DFT results

* hydroxylated monoclinic HfO2(-111), with 2.3 terminal OH and 2.3 bridging OH per nm², Si atom (bonded to O and 3 C) of intact adsorbed SiMe3(OH), coverage 0.76 per nm²: r²SCAN+rVV10 bond length Si-O 1.68 Å, bond length Si-C 1.86 Å, height above the adsorbate-free surface's top heavy atom 1.9 Å